Calculated properties

r2SCAN predicts that InO4Pa in C2/c has a shear modulus of 68 GPa and a Young's modulus of 182 GPa.